crystal  system  theory  remark  result
the gas-phase ligand exchange In(CH3)3 + AlH3 → InH(CH3)2 + AlH2(CH3)  -  ωB97M-V//ωB97X-D3(BJ)  not checked against measurements  reaction enthalpy at 298 K -26.0 kJ/mol; Gibbs energy of reaction at 100 °C and 1 bar -31.2 kJ/mol; Gibbs energy of reaction at 200 °C and 1 bar -32.9 kJ/mol; Gibbs energy of reaction at 300 °C and 1 bar -34.6 kJ/mol; Gibbs energy of reaction at 400 °C and 1 bar -36.4 kJ/mol
Y-substituted wurtzite Ga₀.₇₅Sc₀.₂₅N (2.08% cation-site substitution)  σ = 0, monodomain, single SQS configuration, Ga₃₅Sc₁₂YN₄₈  LDA  the same calculation in r2SCAN+rVV10 missed its lab check  piezoelectric constant d33 10.7 pm/V; piezoelectric constant d31 -4.3 pm/V; piezoelectric constant d15 -4.0 pm/V; piezoelectric constant d33,f of a clamped film (along c) 6.49 pm/V